[ωB97M(2) with measured sublimation enthalpies] reaction Ru(acac)2(CO)2(g) + 5 H2(g) → Ru(s) + 6 CO(g) + 6 CH4(g), acac: acetylacetonate (remark: the same calculation in ωB97M-V missed its lab check): reaction enthalpy at 298 K = 0.00 eV
[CCSD(T) with measured sublimation enthalpies] the reaction 2 Al(CH3)3(g) + 5 MoO2Br2(g) → Mo(s) + 4 MoOBr2(g) + 2 AlBr(g) + 6 CO(g) + 9 H2(g): reaction enthalpy at 298 K = 13.96 eV
[CCSD(T) with measured sublimation enthalpies] reaction Rh(EtCp)(cod)(g) + 30 H2O(g) → Rh(s) + 15 CO2(g) + 81/2 H2(g), cod: 1,5-cyclooctadiene: reaction enthalpy at 298 K = 13.48 eV
[ωB97M(2) with measured sublimation enthalpies and rev-vdW-DF2's formation energy of the solid] reaction 3 Rh(CH2CHCH2)3(g) + 2 Si2H6(g) → Rh3Si4(s) + 9 CH3CHCH2(g) + 3/2 H2(g) (remark: the same calculation in ωB97M-V missed its lab check): reaction enthalpy at 298 K = -11.27 eV